Q: What does r2SCAN+rVV10 give for In₂Te₂S in Cc?
A: The net magnetization is 0.00 μ_B/atom.

Q: What does r2SCAN give for B2 LuAu?
A: The net magnetization is 0.00 μ_B/atom.

Q: What does HSE06 give for Cu₂SBr in I4̄2d?
A: The net magnetization is 0.25 μ_B/atom.

Q: What does r2SCAN+rVV10 give for ordered Ba₀.₅Sr₀.₅O in R3̄m?
A: The net magnetization is 0.00 μ_B/atom.

Q: What does r2SCAN+rVV10 give for EuCd₂I₆ in R3̄m (remark: the magnetic order is undecided)?
A: The net magnetization is 0.78 μ_B/atom.

Task: estimate the r2SCAN result for KAgCd in Imm2.
Answer: net magnetization 0.00 μ_B/atom

Task: estimate the r2SCAN+rVV10 result for AlN (aluminum nitride) in F4̄3m.
Answer: net magnetization 0.00 μ_B/atom

Q: What does HSE06 give for calcite-type scandium borate in R3̄c?
A: The net magnetization is 0.00 μ_B/atom.

Q: What does HSE06 give for KYTe2 in R-3m?
A: The net magnetization is 0.00 μ_B/atom.

Task: estimate the r2SCAN result for Ti₃Ge₂ in P4/mbm (remark: the magnetic order is undecided).
Answer: net magnetization 0.00 μ_B/atom

Q: What does r2SCAN give for La₂Al₇ in C2/m?
A: The net magnetization is 0.00 μ_B/atom.

Q: What does r2SCAN give for Na2Ti3O7 in P21/m?
A: The net magnetization is 0.00 μ_B/atom.

Task: estimate the HSE06 result for Ruddlesden-Popper barium orthoplumbate in I4/mmm.
Answer: net magnetization 0.00 μ_B/atom

Task: estimate the r2SCAN+rVV10 result for RbK₂Ag₃As₂ in R3̄m.
Answer: net magnetization 0.00 μ_B/atom

Q: What does HSE06 give for AgCd2GaO4 in I-4?
A: The net magnetization is 0.00 μ_B/atom.

Q: What does r2SCAN+rVV10 give for Cs₂GeTe₃ in C2/m?
A: The net magnetization is 0.00 μ_B/atom.

Q: What does r2SCAN give for V₃Mn₃Si₂ in R3m?
A: The net magnetization is 0.50 μ_B/atom.

Q: What does r2SCAN+rVV10 give for KSnP in P63mc?
A: The net magnetization is 0.00 μ_B/atom.

Q: What does HSE06 give for Th₃N₄ (thorium(IV) nitride) in R3̄m?
A: The net magnetization is 0.00 μ_B/atom.

Task: estimate the r2SCAN result for TiSn3O8 in Immm.
Answer: net magnetization 0.00 μ_B/atom

Task: estimate the r2SCAN result for Zn₂HfO₄ in C2/m.
Answer: net magnetization 0.00 μ_B/atom

Task: estimate the r2SCAN+rVV10 result for NdMo6Se8 in R-3 (remark: 4f moments left out).
Answer: net magnetization 0.00 μ_B/atom

Task: estimate the r2SCAN result for pyrochlore Er₂Pt₂O₇ (remark: 4f moments left out).
Answer: net magnetization 0.00 μ_B/atom

Q: What does r2SCAN+U give for NiMnIn₂O₆ in P2₁/c?
A: The net magnetization is 0.50 μ_B/atom.

Q: What does r2SCAN give for Au₃Cd₅ in I4/mcm?
A: The net magnetization is 0.00 μ_B/atom.

Q: What does r2SCAN+U give for SrNb₂V₂O₁₁ in Cm?
A: The net magnetization is 0.00 μ_B/atom.

Q: What does HSE06 give for Ag₃PSe₄ in Pmn2₁?
A: The net magnetization is 0.00 μ_B/atom.

Q: What does r2SCAN give for La₇Pt₃ in P6₃mc?
A: The net magnetization is 0.00 μ_B/atom.

Q: What does HSE06 give for BaSrMgTeO₆ in F4̄3m?
A: The net magnetization is 0.00 μ_B/atom.

Task: estimate the r2SCAN result for Ni₂₄Pt₅ in I4̄3m.
Answer: net magnetization 0.67 μ_B/atom

Task: estimate the r2SCAN result for Al11S16 in P-4m2.
Answer: net magnetization 0.00 μ_B/atom

Q: What does r2SCAN+rVV10 give for YScSe2 in R3m?
A: The net magnetization is 0.00 μ_B/atom.